Compound & Space group & Theory & Formation energy [eV atom⁻¹] \\
\hline
AlInGa₄As₆ & Cm & LDA & -0.33 \\
Sn7Si & P-43m & PET-OMat-S (machine-learned potential) & 0.07 \\